DFT results

1. Pd4In3Ga [R3]: r²SCAN avg. Bader vol. (Pd) 18.4 Å³, avg. Bader vol. (In) 16.5 Å³, avg. Bader vol. (Ga) 14.0 Å³
2. YAgGe$_2$S$_6$ [C2/c, monoclinic]: HSE06 computed electronic band gap 2.50 eV
3. CaAuBi [P6$_3$mc, hexagonal]: r2SCAN+rVV10 (remark: metallic, and in good metals electrons carry most of the heat) B/G 2.22, speed of sound (longitudinal) 3.17 km s⁻¹, speed of sound (transverse waves) 1.68 km s⁻¹, average sound velocity 1.88 km s⁻¹, θ$_{Debye}$ 190 K, κ$_L$,min 0.42 W m⁻¹ K⁻¹
4. C$_{12}$H$_{28}$O$_4$P$_2$Se$_4$ [P$\bar{1}$, triclinic]: r2SCAN+rVV10 O 2p electron count per atom (filled states) 4.6, occupied O 2p band center relative to the valence band maximum -5.01 eV, Se 4p electron count per atom (filled states) 4.3, occupied Se 4p band center relative to the valence band maximum -1.71 eV
5. Rb$_2$K$_2$OsO$_4$ [C2/m, monoclinic]: r²SCAN formation energy per atom -1.44 eV per atom
6. Tm2Ni2Al [Immm]: r²SCAN (remark: 4f levels left out) computed electronic band gap 0.00 eV
7. RbPuTe$_2$ [P6$_3$/mmc, hexagonal]: r2SCAN+rVV10 volume 38.6 Å^3/atom
8. SrRhBi [Pnma, orthorhombic]: r2SCAN+rVV10 400–700 nm absorption cross section per volume of a sphere in water in the small-particle limit 21 μm²/μm³, 700–1350 nm absorption cross section per volume of a sphere in water in the small-particle limit 10 μm²/μm³